Calculated properties

Compound, Symmetry, Functional, r2SCAN electron mean free path at 300 K [nm]
full-Heusler SnNi₂Sc, -, "phonons alone in r2SCAN, at 300 K", 3.7
δ-YH₂, "Fm-3m, cubic", "phonons alone in r2SCAN, at 300 K", 9.5
RuTcTi₂, "P4/mmm, tetragonal", "phonons alone in r2SCAN, at 300 K", 9.6
In₃Zr, "I4/mmm, tetragonal", "phonons alone in r2SCAN, at 300 K", 13.8
Be₃Zr₂Si, "Pmmn, orthorhombic", "phonons alone in r2SCAN, at 300 K", 6.4
PdSr₂, "I4/mmm, tetragonal", "phonons alone in r2SCAN, at 300 K", 18.9
Pt₂YB, "P6₂22, hexagonal", "phonons alone in r2SCAN, at 300 K", 11.8
YCaTe₂, "P4/mmm, tetragonal", "phonons alone in r2SCAN, at 300 K", 7.3
BaTl3, P63/mmc, "phonons alone in r2SCAN, at 300 K", 3.5
ZnIr₂Hf, "Fm-3m, cubic", "phonons alone in r2SCAN, at 300 K", 78.0
Cu₄CsS₃, "P4/mmm, tetragonal", "phonons alone in r2SCAN, at 300 K", 3.1
AuPt, "R-3m, rhombohedral", "phonons alone in r2SCAN, at 300 K", 26.8
Th₂Sb₂AsS, "Pmma, orthorhombic", "phonons alone in r2SCAN, at 300 K", 14.2
Co₂CeB₂C, "I4/mmm, tetragonal", "phonons alone in r2SCAN, at 300 K", 7.7
RuOsAu3Al3, P4mm, "phonons alone in r2SCAN, at 300 K", 14.0
BeNbB, "P-6m2, hexagonal", "phonons alone in r2SCAN, at 300 K", 42.2